With r²SCAN, we obtain for interstitial C next to interstitial H in diamond cubic Si (Fd-3m) (charge +1, Cs symmetry, local vibrational mode: the 6th highest of 7) a fractional contribution to the mode kinetic energy from a Si neighbour 1.80 Å away from the C of the defect of 0.38, a fractional contribution of a nearby silicon atom to the kinetic energy of the mode (greater of 2 such contributions) of 0.18, a modal KE fraction (nearby Si, lower value of 2) of 0.12, a fraction of the mode's kinetic energy localized on the defect's C atom of 0.10, a kinetic energy fraction of the mode localized on the larger contributor of the 2 Si neighbors at 1.92 Å from the defect C of 0.06 and a fraction of the mode's kinetic energy on a Si atom 1.92 Å from the defect's C atom (smaller fraction of 2 such atoms) of 0.06.
With r²SCAN, we obtain for a defect pair of Sn substituting for Si and C substituting for Si (Sn_Si–C_Si) in low quartz (SiO2) (charge 0, C1 symmetry, local vibrational mode: the 5th highest of 5, mostly of atoms other than the defect's C, in a phonon gap) (remark: the structure may be metastable in r2SCAN; may lie within the host's longitudinal optical band) a fraction of the mode's kinetic energy on one O atom 1.41 Å from the defect C atom of 0.30, a KE(O)/KE(mode) for O at 1.39 Å from defect C (maximum over 3 such atoms) of 0.24, a fractional contribution of a nearby silicon atom to the kinetic energy of the mode (greater of 2 such contributions) of 0.14, a modal KE fraction (nearby Si, lower value of 2) of 0.13, a mode kinetic energy fraction on O at 1.39 Å from the defect C atom (2nd highest value among 3 such neighbors) of 0.05 and a fraction of the mode's kinetic energy localized on the defect's C atom of 0.05.
With r²SCAN, we obtain for N on O's site next to Sn on Hf's site in monoclinic HfO2 (P21/c) (charge +4, at a 3-fold site of O, C1 symmetry, local vibrational mode: the highest of 2) a fraction of the mode's kinetic energy localized on the defect's N atom of 0.58, a fraction of the mode's kinetic energy on one O atom 1.35 Å from the defect N atom of 0.29 and a fraction of the mode's kinetic energy on one O atom 1.38 Å from the defect N atom of 0.12.
With r²SCAN, we obtain for a defect pair of a Si-on-C antisite defect and a C-on-Si antisite defect (Si_C–C_Si) in 4H-SiC (4H polytype, charge 0, Cs symmetry, local vibrational mode: the 2nd highest of 4, mostly of atoms other than the defect's C and Si, in a phonon gap) a modal kinetic energy fraction (one C at 1.65 Å from the defect C) of 0.37, a modal kinetic energy fraction (one C at 1.66 Å from the defect C) of 0.22, a modal kinetic energy fraction (one C at 1.67 Å from the defect C) of 0.04 and a fraction of the mode's kinetic energy localized on the defect's C atom of 0.03.
Calculations on a defect pair of H at an interstitial site and a Ga vacancy (H_i–V_Ga) in GaN (charge -1, C1 but nearly Cs symmetry, local vibrational mode: the highest of 4, mainly a stretch of N-H) with r²SCAN yield a fraction of the mode's kinetic energy localized on the defect's H atom of 0.93, a fraction of the mode's kinetic energy on one N atom 1.03 Å from the defect H atom of 0.07 and an angle of the mode eigenvector to the crystallographic c axis at the defect's hydrogen atom of 70 °.
With r²SCAN, we obtain for C at an interstitial site (C_i) in β-Si3N4 (charge +3, Cs symmetry, local vibrational mode: the 2nd highest of 3) a fraction of the mode's kinetic energy localized on the defect's C atom of 0.62, a fraction of the mode's kinetic energy on one N atom 1.42 Å from the defect C atom of 0.18, a KE(N)/KE(mode) for N at 1.44 Å from defect C (higher ratio of 2 such atoms) of 0.05, a kinetic energy distribution (KED) fraction for the more weakly contributing of 2 N atoms located 1.44 Å from the defect C of 0.04 and an angle of the mode eigenvector to the crystallographic c axis at the defect's carbon atom of 86 °.
Calculations on a defect pair of Zn substituting for Al and C substituting for Al (Zn_Al–C_Al) in α-Al2O3 (charge +2, C1 symmetry, local vibrational mode: the 2nd highest of 3) with r²SCAN yield a fraction of the mode's kinetic energy localized on the defect's C atom of 0.75, a fraction of the mode's kinetic energy on one O atom 1.30 Å from the defect C atom of 0.11, a fraction of the mode's kinetic energy on one O atom 1.31 Å from the defect C atom of 0.10 and an angle of the mode eigenvector to the crystallographic c axis at the defect's carbon atom of 89 °.